DFT results

According to r2SCAN, an O atom (bonded to 4 In; 2.74 Å from the defect) at an O vacancy holding two H (charge +2; as one H on metal and a hydroxyl; the missing O was bonded to 2 In and 1 Zn; nearest metals Zn at 1.8 Å, In at 2.2 Å, In at 2.5 Å, In at 3.4 Å and In at 3.4 Å) in amorphous In-Zn mixed oxide with a molar In-to-Zn ratio of 5:1 (remark: not checked against measurements; a learned potential made the glass; without the cell's charged background, about 0.2 eV higher per unit of positive charge; with the core hole its sign may differ) has an initial-state O 1s binding-energy shift (relative to its element's mean in the defect-free film) of 0.31 eV and an initial-state O 1s binding-energy shift (relative to the same atom without the defect) of 0.25 eV. According to DD-PBE0 on HSE06 geometries, Zn on Sn's site in rutile SnO2 in P42/mnm (charge -1, spin 1/2, about Cs symmetry, nucleus: O with 2 Sn at 2.13 to 2.16 Å and 1 Zn at 2.28 Å, with the most spin) has an isotropic ¹⁷O hyperfine coupling a of -50.4 MHz, an axial ¹⁷O hyperfine coupling b (A∥ = a + 2b) of -133 MHz, a quadrupole coupling eQVzz/h of ¹⁷O of -14.0 MHz and a net spin on the atom (in its Voronoi cell) of 0.916 electrons. According to DD-PBE0 on HSE06 geometries, Y on Al's site next to a vacancy of N in wurtzite AlN in P63mc (charge 0, spin 1/2, about Cs symmetry, nucleus: Al with 4 N at 1.88 to 1.93 Å, 4.78 Å from the atom with the most spin) (remark: the isotropic part lacks core polarization) has an isotropic ²⁷Al hyperfine coupling a of 9.74 MHz and an axial ²⁷Al hyperfine coupling b (A∥ = a + 2b) of 1.05 MHz. According to DD-r²SCAN, Fe on Hf's site in HfZrO4 in Pc (net spin 4 μB at charge +2 and 5 μB at charge +1, in a metastable form at charge +2) (remark: the same atoms are lower as another defect; may be a broken-symmetry spin state; the spin is unsure) has a mass-weighted displacement ΔQ between the charge states (+2/+1) of 3.28 amu^½ Å and a largest displacement of an atom between the charge states (+2/+1) of 0.16 Å.